MoFeSi (Pnma) was studied in DFT (PBEsol), where its density equals 8.07 g/cm^3, its decomposition energy ΔEd (compound minus competing phases) equals 29 meV per atom and its electronic DOS g(EF) equals 0.59 per eV per atom.

Within DFT (r2SCAN), Ca3La2Fe2Nb2As2N6S (I4/mmm) is found to have a density of 5.33 g/cm^3, a decomposition energy ΔEd (compound minus competing phases) of -1 meV per atom, a cohesive energy of 5.46 eV per atom and an electronic DOS g(EF) of 0.05 per eV per atom.